{"formula": "BeCdGe2Bi4", "sg": "I-4", "case": "constrained to the BeCdSn2Bi4 lattice", "xc": "GGA-PBEsol", "remark": "without LO-TO splitting", "highest Γ-point phonon frequency [cm-1]": 351}